Crystal, Symmetry, Functional, K_0 [GPa]
monoclinic Hf3ScMnN5, No. 8, r²SCAN, 243
HfGe2O6, P-31m, PBEsol, 231
orthorhombic Al3MgLiP4, No. 31, r²SCAN, 74
cubic ordered In0.875Al0.125P, No. 216, r2SCAN+rVV10, 73
triclinic tungsten pentoxide, No. 2, r²SCAN, 148
hexagonal Ni12Sc2P7, No. 174, r²SCAN, 195
tetragonal Zr3Sc12LaN16, No. 139, r²SCAN, 213
Sc2BiSb, P4/mmm, r²SCAN, 67
(C16H17ONSe)(C16H17O2N), P1, r2SCAN+D4, 11
orthorhombic PdNiW, No. 59, r²SCAN, 266
tetragonal AlInBeSiP4, No. 82, r²SCAN, 88
triclinic Al5GaZn4Se12, No. 1, r2SCAN+rVV10, 38